{"compound": "Tl₂ScYSe₄", "space_group": "P2/m, no. 10", "method": "r²SCAN", "remark": "doubtful", "conduction-band effective mass [m_e]": 0.86}
{"compound": "C6H6Te6", "space_group": "P21/c", "method": "optPBE-vdW", "conduction-band effective mass [m_e]": 2.40}
{"compound": "CuNa₂Cl₃", "space_group": "I4/mmm, no. 139", "method": "r²SCAN", "conduction-band effective mass [m_e]": 0.40}
{"compound": "Ta₂ZnO₆", "space_group": "C2, no. 5", "system": "(001) plane strained biaxially by +2.4%, remaining dimensions unchanged", "method": "GGA-PBEsol", "conduction-band effective mass [m_e]": 1.12}